| formula | symmetry | theory | total magnetic moment per atom [μB/atom] |
|---|---|---|---|
| Zr$_5$P$_{10}$O$_{28}$F$_{14}$ | #12 | r²SCAN+rVV10 | 0.00 |